aqueous cleavage of the Si-O bond of SiF2-O in the ring SiF2O(SiH2O)4 (a cluster model of SiO2) by acid hydrolysis with H3O⁺, 3 further explicit waters, etchant at 1 mol/L, associative path; r2SCAN-D4/SMD//B3LYP-D4 (remark: this method missed its lab check; probably too high, as the hydronium must stay beside the bond); G_rel of the 3rd intermediate (adduct, T = 25 °C, zero at isolated reactants): 70.2 kJ mol⁻¹; Gibbs free energy of the fourth transition state (Si-O bond cleavage) relative to the separated reactants at 25 °C: 74.8 kJ mol⁻¹; ΔGPC relative to isolated reactants (T = 25 °C): 48.2 kJ mol⁻¹
unsupported w-ZnO(11-20) film (P6_3mc, 10 cation layers), with 1 HF taken up on each face per 29 Å² cell; r2SCAN+rVV10 (remark: not checked against measurements); mean d(cation–F) for 1-coordinate F at the surface: 1.89 Å; mean net atomic charge from Bader analysis for surface fluorine bound to 1 cation: -0.77 e; mean bond distance from surface O to its 3 nearest-neighbor cations: 1.88 Å; average Bader charge of 3-fold coordinated surface O: -1.22 e; average bond length d_avg between surface OH and its 3 coordinating cations: 2.02 Å; mean QTAIM charge of surface OH with 3 nearest-neighbour cations: -0.61 e
amorphous SiO2 with 4.1 OH per nm², reaction O-H* + AlCl3 → O-AlCl2* + HCl (first ligand exchange), 1.45 nm² cell; transition-state theory on ωB97M-V//r2SCAN+rVV10 (remark: r2SCAN+rVV10 missed its lab check on barriers; a lower path may exist; one patch of a glass that a learned potential made; the products lie above the transition state); lg(k/s⁻¹), adsorbed state → TS, at 100 °C: 2.8; lg(k/s⁻¹), adsorbed state → TS, at 200 °C: 4.7; lg(k/s⁻¹), adsorbed state → TS, at 300 °C: 5.9; lg(k/s⁻¹), adsorbed state → TS, at 400 °C: 6.8
reaction NiCp2* + H* → Ni(Cp)* + CpH* on Ni-terminated δ-Ni2Si(100) (axes b < a < c); RPBE//rev-vdW-DF2 (remark: this method puts whole depositions too far uphill); reaction energy relative to isolated adsorbed species, without coadsorbate interactions: -2.06 eV
aqueous [Sc(C2O4)(H2O)5]⁺ ion, capped trigonal prismatic, singlet, ligand bound by 2 carboxyl O; ligand, in any protonation state: oxalate; ωB97M-V/SMD//B3LYP-D4 with no outer waters; WBI of the Sc–O bond to the ligand's carboxyl group: 0.45; WBI_min(Sc–OH2): 0.29; largest Sc–water Wiberg bond order: 0.36
zinc-blende SiGe in F-43m, P on Ge's site next to a vacancy of Si, an ordered alloy, charge -2, spin 1/2, about Cs symmetry, nucleus: Si with 4 Ge at 2.40 Å, 6.24 Å from the atom with the most spin, mean of 2 alike; r2SCAN on HSE06 geometries (remark: the isotropic part lacks core polarization); isotropic ²⁹Si hyperfine parameter A_iso: -7.88 MHz; ²⁹Si dipolar hyperfine coupling T (A∥ = a_iso + 2T): -1.00 MHz
thermal ALD of ruthenium on Ru(0001) with [RuCl2(CO)3]2 as the precursor, followed by NH3 and then H2, doses: 10 Pa for 2 s then 100 Pa for 10 s then 100 Pa for 10 s, with 5 s purges; a mean-field microkinetic model on rev-vdW-DF2 (worse than guessing on published processes) (remark: this model missed its lab check; the model has no sink for the precursor's carbon, so any that stays limits growth; no growth of Ru; that may be false, as this functional puts deposition too far uphill; not yet steady); net Ru gain per ALD cycle at a substrate temperature of 100 °C: 0.034 atoms/nm²
amorphous Si3N4 with NH2 and NH surface densities of 4.3 and 4.3 nm⁻², etch step (*N)SiF3 + HF(g) + H2O(g) → *NH + H2O(g) + SiF4(g) (HF breaking the last Si-N back bond, with H2O as the proton's relay; once the site has reacted with 2 HF; the site also has a dative bond to *NH2), at the Si that starts bonded to F at 1.61, F at 1.61, F at 1.63, N at 1.72 and N at 2.15 Å, whose 1.72 Å bond breaks, 1.16 nm² cell; rev-vdW-DF2//r2SCAN+rVV10 (remark: not checked against measurements; its edge-sharing tetrahedra may be unusually reactive; one patch of a glass that a learned potential made; one site of one small amorphous model; the surface is metastable, as it has a lower form); overall reaction energy (isolated reactants to isolated products): -0.45 eV; ΔE (separated reactants → adsorbed products): -1.75 eV; desorption energy E_des of both gas-phase products: 1.30 eV
amorphous InGaZnO4 of low density (4.75 g/cm³), O atom (neighbours Ga at 1.84 Å (which has 4 O), Zn at 1.88 Å (3 O), Ga at 1.98 Å (3 O); 3.1 Å from the defect) at an O vacancy (charge 0; the missing O was bonded to 1 Ga and 2 Zn; nearest metals Ga at 1.5 Å, Zn at 1.7 Å, Zn at 2.8 Å, In at 3.1 Å and Ga at 3.6 Å), 1 eV broadening, energy scale calibrated to ZnO's measured peak; LAK with a full core hole on r2SCAN geometries (remark: such values missed their lab check; a learned potential made the glass); oxygen K-edge photoabsorption onset (defined by σ reaching 0.25 Mb): 531.72 eV; center of mass of the O K-edge XAS spectrum between 528 and 548 eV: 538.24 eV; X-ray absorption peak energy Ep (O K edge, 1st of 3 peaks): 533.7 eV; O K-edge absorption peak energy (2nd of 3 peaks): 537.3 eV; energy of the 3rd of 3 absorption maxima at the oxygen K edge: 540.2 eV
neutral Ge atom interacting with a neutral Tc atom in vacuum, lowest electronic state found, relative to the separate atoms; scalar-relativistic MP2 (remark: not checked against measurements; less sure, as one determinant describes the pair poorly); pair interaction energy at an interatomic distance of 1.2 Å: 60.60 eV
clean molybdenum (110) surface, full inhibitor layer of CF3C2H4SH (bound by CF3C2H4SH → C3H4SF3* + ½ H2), 1.54 nm² cell, 5.9 molecules per nm²; rev-vdW-DF2//r2SCAN+rVV10 (remark: r2SCAN+rVV10 missed its lab check on layers' densities and losses; its electronic state is in doubt); average ΔE of reaction per molecule: -2.33 eV; reaction energy for returning the most weakly bound molecule to the layer: -1.88 eV
chlorine-terminated Ge(001)-2×1 surface, neutral Ga atom on Ge's site, 1.28 nm² cell; r2SCAN+rVV10; mean bond length ⟨d(Ga–host)⟩ for Ga at a site in the 6th atomic layer: 2.43 Å; mean length of the Ga atom's bonds to the host (in the ninth atomic layer): 2.43 Å; mean length of the Ga atom's bonds to the host (in the top atomic layer, without that site's Cl): 2.43 Å
neutral He atom interacting with a neutral Re atom in vacuum, lowest electronic state found, relative to the separate atoms; scalar-relativistic LDA (remark: not checked against measurements); pair interaction energy at an interatomic distance of 0.1 Å: 9244.3 eV; pair interaction energy at an interatomic distance of 0.125 Å: 6317.3 eV; pair interaction energy at an interatomic distance of 0.15 Å: 4512.8 eV; pair interaction energy at an interatomic distance of 0.2 Å: 2500.4 eV; pair interaction energy at an interatomic distance of 0.25 Å: 1517.4 eV; pair interaction energy at an interatomic distance of 0.3 Å: 991.0 eV
Al in No. 225, substitutional lanthanum; LAK + defect scattering theory; residual resistivity increase per at.% of defects, dilute limit: 6.54 μΩ cm per at.%
reaction SiCl2OH* → SiCl2* + OH* on Mo/Si-terminated tetragonal MoSi2(110); harmonic transition-state theory on optB88-vdW//rev-vdW-DF2 (remark: the same calculation in rev-vdW-DF2 missed its lab check on barriers); base-10 logarithm of the forward reaction rate constant in s⁻¹ at 200 °C: 5.6; base-10 logarithm of the forward reaction rate constant in s⁻¹ at 300 °C: 6.7; base-10 logarithm of the forward reaction rate constant in s⁻¹ at 400 °C: 7.6; log10(k_rev/s⁻¹) at 300 °C, per site at unit coverages: 11.7
H3PO4-assisted SiH(OH)2-NHSiH3 + H2O reaction (aqueous Si–N cleavage, silicon nitride cluster model), 3 further explicit waters, etchant at 1 mol/L, associative path; ωB97M-V/SMD//B3LYP-D4 (remark: this method missed its lab check); relative electronic energy of the product complex (separated reactants set to zero): -99.3 kJ mol⁻¹